Computed values

Q: What does DFT-PBEsol give for a (0 1 0)-oriented monoclinic ordered Ta0.5Nb0.5P surface in Pc, #7 (4.7 Å film)?
A: The mean distance to the closest neighbouring atom is 2.481 angstrom, the film thickness (nucleus to nucleus) is 3.791 angstrom and the minimum nearest-neighbour distance is 2.442 angstrom.

Q: What does DFT-PBEsol give for a (1 0 0)-oriented monoclinic Nb5 V2 surface in C2/m, #12 (13.9 Å film)?
A: The mean distance to the closest neighbouring atom is 2.575 angstrom, the film thickness (nucleus to nucleus) is 12.56 angstrom and the minimum nearest-neighbour distance is 2.365 angstrom.

Task: estimate the DFT-PBE result for the (10-11) surface of W6Cr7 in R-3m (4.1 Å film) (remark: doubtful).
Answer: mean distance to the closest neighbouring atom 2.393 angstrom, film thickness (nucleus to nucleus) 3.125 angstrom and minimum nearest-neighbour distance 2.219 angstrom

Task: estimate the DFT-PBEsol result for a (001) film of indium(I) chloride (about 9 Å thick, with Ag for the outermost In).
Answer: mean distance to the closest neighbouring atom 2.627 angstrom, distance between the outermost atomic planes 6.448 angstrom and first-neighbor distance from a substitutional site to the film's host atoms 2.589 angstrom

Task: estimate the rev-vdW-DF2 result for a sheet of rhombohedral Cd1 P1 Te3 in R-3, #148 (1 layer).
Answer: mean distance to the closest neighbouring atom 2.543 angstrom, distance between the outermost atomic planes 3.744 angstrom and a 7.043 angstrom

Q: What does DFT-PBE give for a (0 1 0)-oriented monoclinic Ba1 Fe4 P4 Zr1 surface in C2/m, #12 (7.7 Å film) (remark: doubtful)?
A: The mean distance to the closest neighbouring atom is 2.290 angstrom, the film thickness (nucleus to nucleus) is 7.782 angstrom and the minimum nearest-neighbour distance is 2.095 angstrom.

Q: What does DFT-PBE give for the (010) surface of marcasite-type FeSe2 in Pnnm (8.7 Å film) (remark: doubtful)?
A: The mean distance to the closest neighbouring atom is 2.314 angstrom, the film thickness (nucleus to nucleus) is 7.428 angstrom and the minimum nearest-neighbour distance is 2.249 angstrom.

Task: estimate the DFT-PBE result for a (1 0 0)-oriented tetragonal B1 Ga1 P2 surface in P-4m2, #115 (12.3 Å film).
Answer: mean distance to the closest neighbouring atom 2.114 angstrom, film thickness (nucleus to nucleus) 11.58 angstrom and minimum nearest-neighbour distance 1.897 angstrom

Q: What does DFT-PBE give for the (001) surface of orthorhombic PtSi in Pnma (9.0 Å film)?
A: The mean distance to the closest neighbouring atom is 2.414 angstrom, the film thickness (nucleus to nucleus) is 7.991 angstrom and the minimum nearest-neighbour distance is 2.386 angstrom.

Q: What does DFT-PBEsol give for the (010) surface of TaWSi4 in Cmmm (11.9 Å film)?
A: The mean distance to the closest neighbouring atom is 2.560 angstrom, the film thickness (nucleus to nucleus) is 10.36 angstrom and the minimum nearest-neighbour distance is 2.534 angstrom.

Task: estimate the DFT-PBEsol result for a (0 1 0)-oriented monoclinic ordered Mg0.25Cd0.25Zn0.5O surface in Cm, #8 (5.0 Å film).
Answer: mean distance to the closest neighbouring atom 1.933 angstrom, film thickness (nucleus to nucleus) 3.588 angstrom and minimum nearest-neighbour distance 1.869 angstrom

Task: estimate the DFT-PBEsol result for a (11-20)-oriented trigonal Al1 Cu1 Ni1 surface in P3m1, #156 (6.7 Å film).
Answer: mean distance to the closest neighbouring atom 2.392 angstrom, film thickness (nucleus to nucleus) 5.710 angstrom and minimum nearest-neighbour distance 2.323 angstrom

Task: estimate the DFT-PBEsol result for a (11-20)-oriented trigonal C1 Nb1 Ti1 surface in P3m1, #156 (4.6 Å film).
Answer: mean distance to the closest neighbouring atom 2.037 angstrom, film thickness (nucleus to nucleus) 2.954 angstrom and minimum nearest-neighbour distance 2.006 angstrom

Q: What does DFT-PBEsol give for the (110) surface of antifluorite Mg2Sn in Fm-3m (11.9 Å film)?
A: The mean distance to the closest neighbouring atom is 2.887 angstrom, the film thickness (nucleus to nucleus) is 9.895 angstrom and the minimum nearest-neighbour distance is 2.853 angstrom.

Q: What does DFT-PBEsol give for the (100) surface of KLaTiO4 in P4/nmm (9.5 Å film)?
A: The mean distance to the closest neighbouring atom is 2.098 angstrom, the film thickness (nucleus to nucleus) is 7.979 angstrom and the minimum nearest-neighbour distance is 1.715 angstrom.

Task: estimate the DFT-PBE result for a (1 1 0)-oriented bcc iron surface (16.0 Å film).
Answer: mean distance to the closest neighbouring atom 2.456 angstrom, film thickness (nucleus to nucleus) 14.05 angstrom and minimum nearest-neighbour distance 2.452 angstrom

Task: estimate the DFT-PBE result for a (0 1 0)-oriented monoclinic I1 Li1 O1 Pb1 surface in C2/m, #12 (4.1 Å film).
Answer: mean distance to the closest neighbouring atom 2.113 angstrom, film thickness (nucleus to nucleus) 2.027 angstrom and minimum nearest-neighbour distance 1.769 angstrom

Task: estimate the PBE+D3(BJ) result for a sheet of monoclinic In1 Sb3 Te6 in Pm, #6 (1 layer).
Answer: mean distance to the closest neighbouring atom 2.985 angstrom, distance between the outermost atomic planes 7.350 angstrom, a 4.250 angstrom and lattice parameter b 7.296 angstrom

Task: estimate the DFT-PBE result for a (0 1 0)-oriented orthorhombic O8 Pb1 Sn3 surface in Cmmm, #65 (6.9 Å film).
Answer: mean distance to the closest neighbouring atom 2.052 angstrom, film thickness (nucleus to nucleus) 6.465 angstrom and minimum nearest-neighbour distance 2.005 angstrom

Q: What does DFT-PBEsol give for a (0001)-oriented trigonal Fe2 Mn1 surface in P-3m1, #164 (9.5 Å film) (remark: doubtful)?
A: The mean distance to the closest neighbouring atom is 2.252 angstrom, the film thickness (nucleus to nucleus) is 8.459 angstrom and the minimum nearest-neighbour distance is 2.107 angstrom.

Task: estimate the PBE+D3(BJ) result for a sheet of hexagonal gallium(II) sulfide in P6_3mc, #186 (1 layer).
Answer: mean distance to the closest neighbouring atom 2.357 angstrom, distance between the outermost atomic planes 4.671 angstrom and a 3.606 angstrom

Task: estimate the DFT-PBEsol result for a (1 1 0)-oriented orthorhombic ordered W0.5Mo0.5Si2 surface in Cmme, #67 (5.9 Å film).
Answer: mean distance to the closest neighbouring atom 2.424 angstrom, film thickness (nucleus to nucleus) 5.362 angstrom and minimum nearest-neighbour distance 2.332 angstrom

Q: What does r2SCAN+D3(BJ) give for a sheet of orthorhombic ordered Hf0.5Zr0.25Ti0.25NBr in Fmm2, #42 (2 layers)?
A: The mean distance to the closest neighbouring atom is 2.269 angstrom, the distance between the outermost atomic planes is 14.41 angstrom and the average interlayer distance d is 8.610 angstrom.

Task: estimate the DFT (LDA) result for a sheet of Mg4I5Br3.
Answer: mean distance to the closest neighbouring atom 2.743 angstrom, distance between the outermost atomic planes 3.442 angstrom, a 7.930 angstrom, lattice parameter b 13.67 angstrom, mean separation ⟨d⟩ between iodine and its 3 closest neighbors 2.861 angstrom and mean separation ⟨d⟩ between bromine and its 3 closest neighbors 2.672 angstrom

Task: estimate the DFT (LDA) result for a (10-10)-oriented 6H-zinc(II) sulfide surface (7.5 Å film).
Answer: mean distance to the closest neighbouring atom 2.191 angstrom, film thickness (nucleus to nucleus) 6.988 angstrom and minimum nearest-neighbour distance 2.061 angstrom

Task: estimate the DFT-PBEsol result for the (001) surface of NiSi in Pmmn (4.7 Å film).
Answer: mean distance to the closest neighbouring atom 2.310 angstrom, film thickness (nucleus to nucleus) 3.103 angstrom and minimum nearest-neighbour distance 2.310 angstrom

Task: estimate the DFT-PBE result for the (110) surface of FeCoMn2 in F-43m (4.0 Å film).
Answer: mean distance to the closest neighbouring atom 2.370 angstrom, film thickness (nucleus to nucleus) 2.868 angstrom and minimum nearest-neighbour distance 2.254 angstrom

Q: What does DFT-PBEsol give for a (1 1 0)-oriented tetragonal N5 Sc4 Y1 surface in I4/mmm, #139 (4.6 Å film)?
A: The mean distance to the closest neighbouring atom is 2.131 angstrom, the film thickness (nucleus to nucleus) is 2.451 angstrom and the minimum nearest-neighbour distance is 2.077 angstrom.

Q: What does DFT-r2SCAN give for a (11-20)-oriented trigonal ordered Cd0.5Hg0.5Te surface in P3m1, #156 (4.6 Å film)?
A: The mean distance to the closest neighbouring atom is 2.753 angstrom, the film thickness (nucleus to nucleus) is 2.804 angstrom and the minimum nearest-neighbour distance is 2.746 angstrom.

Q: What does DFT-PBE give for a (11-20)-oriented trigonal Ge2 Se2 Sn1 Te1 surface in P3m1, #156 (4.2 Å film)?
A: The mean distance to the closest neighbouring atom is 2.674 angstrom, the film thickness (nucleus to nucleus) is 2.036 angstrom and the minimum nearest-neighbour distance is 2.615 angstrom.

Task: estimate the DFT-PBEsol result for a (1 0 0)-oriented orthorhombic Pt1 Si2 Ti1 surface in Pmn2_1, #31 (4.0 Å film).
Answer: mean distance to the closest neighbouring atom 2.447 angstrom, film thickness (nucleus to nucleus) 2.274 angstrom and minimum nearest-neighbour distance 2.411 angstrom

Task: estimate the DFT-PBEsol result for a (1 1 0)-oriented chalcopyrite magnesium silicon nitride surface in I-42d, #122 (11.4 Å film).
Answer: mean distance to the closest neighbouring atom 1.805 angstrom, film thickness (nucleus to nucleus) 10.16 angstrom and minimum nearest-neighbour distance 1.642 angstrom